With r2SCAN, we obtain for cubic CoSi₂₆C₂₇ [F4̄3m] an E_f of -0.23 eV atom⁻¹.
Calculations on monoclinic Mo₃K₂Se₁₈ [P2₁] with r2SCAN yield an E_f of -0.48 eV atom⁻¹.
Calculations on rhombohedral Bi₈Se₃ [R3̄m] with HSE06 with spin-orbit coupling yield a theoretical band gap of 0.00 eV.
Calculations on orthorhombic pentamagnesium digallide (Mg₅Ga₂) [Ibam] with r2SCAN yield a K0 of 50 GPa.
Calculations on tetragonal Ca₂SbH [P4/nmm] with G0W0@r2SCAN yield a theoretical QP gap at the G0W0 level of 1.52 eV.
Calculations on the tetragonal In₄LaBa₃(111) surface [P4/mmm] with r2SCAN yield a surface energy of 0.58 J/m2.
Calculations on the (001) surface plane of tetragonal PZT 50/50 (Pb₂ZrTiO₆) [P4mm] with r2SCAN+rVV10 yield a surface energy of 0.97 J/m2.
With r2SCAN+rVV10, we obtain for monoclinic BiAlB₂O₆ [C2] an ε_STH − ε_VBM of 2.42 eV and a hole self-trapping energy of 0.82 eV.
With r2SCAN, we obtain for yttrium iron garnet (YIG) a ΔG_OH* of 0.34 eV, an OER overpotential of 0.42 V, a free energy change from *OH to *O of 1.63 eV and an absolute deviation of ΔG_O − ΔG_OH from 1.6 eV of 0.03 eV.
With r2SCAN, we obtain for the cubic TlLu₃C(210) surface [Pm3̄m] a surface energy of 1.78 J/m2.
With HSE06+D3, we obtain for orthorhombic AgTl₄Br₄F [Immm] a theoretical band gap of 2.60 eV.
Calculations on BaNi2Sn2 [P4/nmm] with r2SCAN yield a volume per atom of 22.2 Å^3/atom.